Computed values

When a vacancy–germanium defect pair (v_Si–Ge_Si) in diamond cubic Si (net spin 1 μB at charge +1 and 0 μB at charge 0) is calculated with DD-r2SCAN (remark: the spin is unsure; a lower electronic state was found; the carrier changes its orbital on the way; from an extrapolated curve; such barriers missed their lab check, and real ones can be far lower), the electron capture barrier from Marcus theory (initial charge state +1) is 0.16 eV, the classical activation energy for hole capture at charge 0, from the CC diagram is 0.01 eV and the Marcus hole-capture barrier, q = 0 is 0.01 eV.

We ran HSE06 on interstitial Rh in monoclinic HfO2 in P21/c (net spin 1 μB at charge 0 and 0 μB at charge -1) (remark: one charge is never the lowest (negative U); one vibration describes it poorly; the host also self-traps holes; such barriers missed their lab check, and real ones can be far lower) and found that its Marcus hole-capture barrier, q = -1 is 1.00 eV.